First-principles data

ωB97M-V/SMD//B3LYP-D4 with no outer waters gives the monocation [Ce(C5H7NO4)(H2O)5]⁺ in water solution (square antiprismatic, doublet, ligand bound by 1 amine N and 2 carboxyl O; ligand, in any protonation state: L-glutamate) a HOMO energy of -8.773 eV, a LUMO energy (may be a diffuse state) of 0.342 eV, a continuum solvation energy of -520.7 kJ/mol and a dipole moment (about the center of mass) of 25.49 D.